Simulation summary

Crystal, Space group, Theory, Mean atomic volume [Å³/atom]
La2Ni2In, P4/mbm, MACE-MPA-0 (machine-learned potential), 22.8
Sc₃GeTe₂, "Fddd, No. 70", DFT-PBEsol, 23.1